Q: What does scalar-relativistic LDA give for an isolated H⁰–P⁰ atom pair (lowest electronic state found, classical scattering by the repulsive part of the potential, by centre-of-mass energy) (remark: not checked against measurements)?
A: The σ_MT(E = 100 eV) is 0.723 Å², the σ_MT(E = 300 eV) is 0.267 Å², the σ_MT(E = 1000 eV) is 0.0735 Å² and the σ_MT(E = 3000 eV) is 0.0186 Å².

Q: What does scalar-relativistic CCSD(T) give for an isolated Se⁰–Ru⁰ atom pair (lowest electronic state found, classical scattering by the repulsive part of the potential, by centre-of-mass energy) (remark: not checked against measurements)?
A: The σ_MT(E = 100 eV) is 4.44 Å², the σ_MT(E = 300 eV) is 2.89 Å², the σ_MT(E = 1000 eV) is 1.57 Å² and the σ_MT(E = 3000 eV) is 0.829 Å².

Q: What does scalar-relativistic ωB97M-V give for an isolated Ta⁰–Bi⁰ atom pair (lowest electronic state found, classical scattering by the repulsive part of the potential, by centre-of-mass energy) (remark: not checked against measurements)?
A: The σ_MT(E = 100 eV) is 6.09 Å², the σ_MT(E = 300 eV) is 3.96 Å², the σ_MT(E = 1000 eV) is 2.31 Å² and the σ_MT(E = 3000 eV) is 1.34 Å².

Q: What does scalar-relativistic MP2 give for an isolated Li⁰–Al⁰ atom pair (lowest electronic state found, classical scattering by the repulsive part of the potential, by centre-of-mass energy) (remark: not checked against measurements)?
A: The σ_MT(E = 100 eV) is 1.34 Å², the σ_MT(E = 300 eV) is 0.628 Å², the σ_MT(E = 1000 eV) is 0.202 Å² and the σ_MT(E = 3000 eV) is 0.0608 Å².

Q: What does scalar-relativistic PBE0 give for an isolated pair of neutral Fe and Pd atoms (lowest electronic state found, classical scattering by the repulsive part of the potential, by centre-of-mass energy) (remark: not checked against measurements)?
A: The σ_MT(E = 100 eV) is 3.87 Å², the σ_MT(E = 300 eV) is 2.44 Å², the σ_MT(E = 1000 eV) is 1.38 Å² and the σ_MT(E = 3000 eV) is 0.745 Å².

Task: estimate the scalar-relativistic CCSD(T) result for an isolated Be⁰–Pt⁰ atom pair (lowest electronic state found, classical scattering by the repulsive part of the potential, by centre-of-mass energy) (remark: not checked against measurements).
Answer: σ_MT(E = 100 eV) 2.41 Å², σ_MT(E = 300 eV) 1.37 Å², σ_MT(E = 1000 eV) 0.644 Å² and σ_MT(E = 3000 eV) 0.286 Å²

Q: What does scalar-relativistic r²SCAN give for an isolated pair of neutral Si and Hg atoms (lowest electronic state found, classical scattering by the repulsive part of the potential, by centre-of-mass energy) (remark: not checked against measurements)?
A: The σ_MT(E = 100 eV) is 4.11 Å², the σ_MT(E = 300 eV) is 2.57 Å², the σ_MT(E = 1000 eV) is 1.35 Å² and the σ_MT(E = 3000 eV) is 0.679 Å².

Q: What does scalar-relativistic Hartree-Fock give for an isolated I⁰–W⁰ atom pair (lowest electronic state found, classical scattering by the repulsive part of the potential, by centre-of-mass energy) (remark: not checked against measurements)?
A: The σ_MT(E = 100 eV) is 6.05 Å², the σ_MT(E = 300 eV) is 3.83 Å², the σ_MT(E = 1000 eV) is 2.15 Å² and the σ_MT(E = 3000 eV) is 1.20 Å².